SnSSe (P6₃mc), ultrathin sheet, 4 layers thick | HSEsol | calculated smallest valence-to-conduction band gap at the same k-point: 1.489 eV
(100) alpha-KHF₂ surface, 14.0 Å slab | DFT (LDA) | calculated smallest valence-to-conduction band gap at the same k-point: 6.830 eV
LiBeAs (P4/nmm) | SCAN | calculated smallest valence-to-conduction band gap at the same k-point: 1.660 eV
PbSe (Cmcm), ultrathin sheet, 2 layers thick | HSE06@PBE | calculated smallest valence-to-conduction band gap at the same k-point: 1.565 eV; vs experimental value: bulk PbSe (rocksalt, Fm-3m): smallest direct gap = 0.29 eV (300 K)